Computed values

[TASK] Pb2Co4Y2La (space group C2/m) (remark: doubtful: the average over energy may be far from the value at the Fermi level itself, and can even change the other way): mean density of states in a window of roughly ±0.2 eV centred on EF = 0.569 states/eV per atom
[WC] Co2PdSi2 (space group P4/mbm): mean density of states in a window of roughly ±0.2 eV centred on EF = 0.544 states/eV per atom